tetragonal Ba2N2O2U (space group I4/mmm) / r2SCAN / minimum U–N interatomic distance 2.14 Å / minimum U–O interatomic distance 2.19 Å / minimum Ba–O interatomic distance 2.67 Å